Si dangling bond with three Si back-bonds in the near-interface region of Si(001) covered by HfO2, 0.7 Å into the Si from interface 2, the lower (001) face of Si against HfO2, total charge 0, reaction: Si• + HCl → Si-Cl + H by r²SCAN (remark: one path at one site in one model; not checked against measurements) → total-energy change from separated reactants to separated products 0.36 eV
Si_2O≡Si dangling bond near the Si(001)/HfSiO4 interface, 0.6 Å into the Si from interface 2, the lower (001) face of Si against HfSiO4, total charge 0, reaction: Si• + HCl → Si-Cl + H by r²SCAN (remark: one path at one site in one model; an end point may not be fully relaxed; not checked against measurements) → total-energy change from separated reactants to separated products 0.86 eV